Calculated properties

According to r²SCAN+U, Ce2BrCl5 in Pm has a hole effective mass along b of 13 m_0.
At the r²SCAN+rVV10 shifted to the HSE06 gap level, C8H20Br4N2Pb in P2_1/c, #14 shows a long-wavelength index of refraction of 1.85, an electronic dielectric constant of 3.41, a RI at 589 nm of 1.91, an optical birefringence (λ → ∞) of 0.050, a Δn at 589 nm of 0.074 and an Abbe's number of 15.
At the DFT (r2SCAN) level, yttrium silver gallium sulfide (YAg2GaS4) in P1, #1 shows an electron band mass of 0.34 m_0.
At the r²SCAN+rVV10 level, cesium silver selenide (Cs2AgSe6) in P-1, #2 shows an intraband plasma frequency of 1.47 eV, a √⟨v_F²⟩ of 3.61 ×10⁵ m/s, an interconnect figure of merit ρλ of 82.8 ×10⁻¹⁶ Ω m², a minimum plasma energy ħω_p of 0.20 eV, a plasma frequency along the direction where it is highest of 2.47 eV and a resistivity–mean free path product along the best axis of 29.6 ×10⁻¹⁶ Ω m².
At the DFT (r2SCAN) level, NaTl(SeO4)2 in C2/m, #12 shows an electron density-of-states effective mass of 0.61 m_0, an effective density of states in the conduction band at room temperature of 1.2e+19 cm⁻³, a ΔE to next CB of 2.89 eV, a hole effective mass of 3.0 m_0, a hole density-of-states effective mass of 4.0 m_0 and a 300 K effective density of valence-band states NV of 2e+20 cm⁻³.
At the r²SCAN+rVV10 level, cesium tetrathioarsenate in I-43m, #217 shows an electron band mass of 1.10 m_0.
According to DFT (r2SCAN), the Y-Sc-Rh compound Y2ScRh3 in P4/mmm, #123 has a Fermi-level density of states of 0.39 per eV per atom.
At the DFT (r2SCAN) level, thallium cobalt iron chloride (TlCoFe2Cl8) in P-1, #2 shows a mean Co spin magnetic moment including the spin polarization it induces of 2.86 μB and a mean Fe spin magnetic moment including the spin polarization it induces of 4.42 μB.